## Cs8I3Br5 (R-3m, rhombohedral)
r2SCAN+rVV10 results
mean atoms-in-molecules (AIM) basin volume for Cs: 41.6 Å3
mean atoms-in-molecules (AIM) basin volume for I: 62.3 Å3
mean atoms-in-molecules (AIM) basin volume for Br: 49.7 Å3

## Cr2Ni9Rh (P4/mmm, tetragonal)
r²SCAN results
mean atoms-in-molecules (AIM) basin volume for Cr: 9.9 Å3
mean atoms-in-molecules (AIM) basin volume for Ni: 11.3 Å3
mean atoms-in-molecules (AIM) basin volume for Rh: 14.3 Å3

## Na3YI6 (C2)
r2SCAN+rVV10 results
mean atoms-in-molecules (AIM) basin volume for Na: 10.0 Å3
mean atoms-in-molecules (AIM) basin volume for Y: 15.9 Å3
mean atoms-in-molecules (AIM) basin volume for I: 54.0 Å3

## YMg5 (P-62m, hexagonal)
r²SCAN results
mean atoms-in-molecules (AIM) basin volume for Y: 24.8 Å3
mean atoms-in-molecules (AIM) basin volume for Mg: 23.6 Å3

## CdMnBr4 (R-3m, rhombohedral)
r2SCAN+U+rVV10 results
mean atoms-in-molecules (AIM) basin volume for Cd: 16.6 Å3
mean atoms-in-molecules (AIM) basin volume for Mn: 12.4 Å3
mean atoms-in-molecules (AIM) basin volume for Br: 34.4 Å3

## Ag3Au4Al2 (C2/m, monoclinic)
r²SCAN results
mean atoms-in-molecules (AIM) basin volume for Ag: 15.9 Å3
mean atoms-in-molecules (AIM) basin volume for Au: 21.8 Å3
mean atoms-in-molecules (AIM) basin volume for Al: 8.1 Å3

## La2Au3SnGe4 (P-4m2, tetragonal)
r²SCAN results
mean atoms-in-molecules (AIM) basin volume for La: 23.4 Å3
mean atoms-in-molecules (AIM) basin volume for Au: 24.7 Å3
mean atoms-in-molecules (AIM) basin volume for Sn: 23.7 Å3
mean atoms-in-molecules (AIM) basin volume for Ge: 19.2 Å3

## CeFe2Al10 (Cmcm, orthorhombic)
r²SCAN results
mean atoms-in-molecules (AIM) basin volume for Ce: 20.3 Å3
mean atoms-in-molecules (AIM) basin volume for Fe: 24.7 Å3
mean atoms-in-molecules (AIM) basin volume for Al: 13.3 Å3